DFT results

Ti2C (No. 227) / PBEsol / density of states within about 0.4 eV of the Fermi energy: 0.534 states/eV per atom
CoRh (No. 187) / PBEsol (remark: doubtful) / density of states within about 0.4 eV of the Fermi energy: 1.248 states/eV per atom
Zr3Ti2Si3 (P63/mcm), Ag substituting for Ti, 1 in 8 / PBEsol / density of states within about 0.4 eV of the Fermi energy: 0.612 states/eV per atom
δ-Ni2Al3 / LDA / density of states within about 0.4 eV of the Fermi energy: 0.271 states/eV per atom